compound & case & method & remark & result \\
\hline
Al(iPr-amd)(C2H5)2 fragment adsorbed on Al-terminated Ni2Al3(10-11) & iPr-amd: N,N'-diisopropylacetamidinate & rev-vdW-DF2 & this method missed its lab check on binding energies; some starts fell apart, so it may be short-lived & adsorption Gibbs free energy ΔG_ads(T, p) at T = 200 °C and p = 10 Pa, harmonic approximation 0.04 eV; adsorption Gibbs free energy ΔG_ads(T, p) at T = 300 °C and p = 10 Pa, harmonic approximation 0.42 eV; adsorption Gibbs free energy ΔG_ads(T, p) at T = 400 °C and p = 10 Pa, harmonic approximation 0.80 eV \\
SiCl2F2 adsorbed on Co/Si-terminated CoSi2(110) & - & optB88-vdW//rev-vdW-DF2 & the same calculation in rev-vdW-DF2 missed its lab check on binding energies & adsorption Gibbs free energy ΔG_ads(T, p) at T = 200 °C and p = 10 Pa, harmonic approximation 0.76 eV; adsorption Gibbs free energy ΔG_ads(T, p) at T = 300 °C and p = 10 Pa, harmonic approximation 1.00 eV; adsorption Gibbs free energy ΔG_ads(T, p) at T = 400 °C and p = 10 Pa, harmonic approximation 1.23 eV \\
Cu(hfac)(cod) adsorbed on Al/Cu-terminated η2-CuAl(001) (axes b < c < a) & cod: 1,5-cyclooctadiene, hfac: hexafluoroacetylacetonate & optB88-vdW//rev-vdW-DF2 & the same calculation in rev-vdW-DF2 missed its lab check on binding energies; an adsorbed state has a lower form, perhaps behind a barrier; some starts fell apart, so it may be short-lived & adsorption Gibbs free energy ΔG_ads(T, p) at T = 200 °C and p = 10 Pa, harmonic approximation -2.08 eV; adsorption Gibbs free energy ΔG_ads(T, p) at T = 300 °C and p = 10 Pa, harmonic approximation -1.76 eV; adsorption Gibbs free energy ΔG_ads(T, p) at T = 400 °C and p = 10 Pa, harmonic approximation -1.44 eV \\
N(CH3)3 adsorbed on Al/Ru-terminated RuAl(110) & - & rev-vdW-DF2 & this method missed its lab check on binding energies & adsorption Gibbs free energy ΔG_ads(T, p) at T = 200 °C and p = 10 Pa, harmonic approximation 0.19 eV; adsorption Gibbs free energy ΔG_ads(T, p) at T = 300 °C and p = 10 Pa, harmonic approximation 0.44 eV; adsorption Gibbs free energy ΔG_ads(T, p) at T = 400 °C and p = 10 Pa, harmonic approximation 0.69 eV \\
CH3Br adsorbed on the W(110) surface & - & rev-vdW-DF2 & this method missed its lab check on binding energies & adsorption Gibbs free energy ΔG_ads(T, p) at T = 200 °C and p = 10 Pa, harmonic approximation 0.26 eV; adsorption Gibbs free energy ΔG_ads(T, p) at T = 300 °C and p = 10 Pa, harmonic approximation 0.48 eV; adsorption Gibbs free energy ΔG_ads(T, p) at T = 400 °C and p = 10 Pa, harmonic approximation 0.70 eV \\
SiF2I2 on Si-terminated ZrSi2(021) (cell axes c < a < b) & - & rev-vdW-DF2 & this method missed its lab check on binding energies; some starts fell apart, so it may be short-lived & adsorption Gibbs free energy ΔG_ads(T, p) at T = 200 °C and p = 10 Pa, harmonic approximation 0.69 eV; adsorption Gibbs free energy ΔG_ads(T, p) at T = 300 °C and p = 10 Pa, harmonic approximation 0.94 eV; adsorption Gibbs free energy ΔG_ads(T, p) at T = 400 °C and p = 10 Pa, harmonic approximation 1.19 eV \\
Mo2N(001) slab (β phase, Mo/N termination) with Mo(C6H6)2 adsorbed & - & optB88-vdW//rev-vdW-DF2 & the same calculation in rev-vdW-DF2 missed its lab check on binding energies; an adsorbed state has a lower form, perhaps behind a barrier & adsorption Gibbs free energy ΔG_ads(T, p) at T = 300 °C and p = 10 Pa, harmonic approximation -0.11 eV; adsorption Gibbs free energy ΔG_ads(T, p) at T = 400 °C and p = 10 Pa, harmonic approximation 0.16 eV \\
CH3C(CH3)NH* on Al-terminated NiAl(100) & - & optB88-vdW//rev-vdW-DF2 & the same calculation in rev-vdW-DF2 missed its lab check on binding energies & adsorption Gibbs free energy ΔG_ads(T, p) at T = 200 °C and p = 10 Pa, harmonic approximation -1.15 eV; adsorption Gibbs free energy ΔG_ads(T, p) at T = 300 °C and p = 10 Pa, harmonic approximation -0.86 eV; adsorption Gibbs free energy ΔG_ads(T, p) at T = 400 °C and p = 10 Pa, harmonic approximation -0.57 eV \\